Simulation summary

[ωB97M-V//ωB97X-D3(BJ)] gaseous NbCl4(NEtMe), name: tetrachloro(ethylmethylamido)niobium: N 2p character of the vertically ionized orbital = 50 %, Cl 3p character of the vertically ionized orbital = 25 %, H 1s character of the vertically ionized orbital = 9 %, C 2p character of the vertically ionized orbital = 8 %, Nb 4d character of the vertically ionized orbital = 8 %, root-mean-square radius of the orbital emptied on vertical ionisation = 2.1 Å